Calculated properties

Q: What does ωB97X-D3(BJ) give for gaseous CoCp(vtms)⁺ (quartet, cation of: (cyclopentadienyl)(vinyltrimethylsilane)cobalt) (remark: a ground state's spin is unsure)?
A: The Hirshfeld charge on the Co atom is 0.40 e, the Hirshfeld charge on the cyclopentadienyl ligand is 0.18 e, the Hirshfeld charge on the vinyltrimethylsilane ligand is 0.42 e, the Hirshfeld spin population on the Co atom is 2.50, the Hirshfeld spin population on the cyclopentadienyl ligand is 0.40 and the Hirshfeld spin population on the vinyltrimethylsilane ligand is 0.09.

Task: estimate the ωB97X-D3(BJ) result for gaseous CoCp(PF3) (name: (cyclopentadienyl)(trifluorophosphine)cobalt).
Answer: Hirshfeld charge on the Co atom 0.08 e, Hirshfeld charge on the cyclopentadienyl ligand -0.11 e, Hirshfeld charge on the trifluorophosphine ligand 0.02 e, Hirshfeld spin population on the Co atom 1.86, Hirshfeld spin population on the cyclopentadienyl ligand 0.14 and Hirshfeld spin population on the trifluorophosphine ligand 0.00

Task: estimate the ωB97X-D3(BJ) result for gaseous Co(NH2)(iPr-amd)⁺ (quintet, cation of: amido(N,N'-diisopropylacetamidinato)cobalt) (remark: a ground state's spin is unsure).
Answer: Hirshfeld charge on the Co atom 0.46 e, Hirshfeld charge on the amido ligand -0.10 e, Hirshfeld charge on the N,N'-diisopropylacetamidinato ligand 0.64 e, Hirshfeld spin population on the Co atom 2.65, Hirshfeld spin population on the amido ligand 0.31 and Hirshfeld spin population on the N,N'-diisopropylacetamidinato ligand 1.05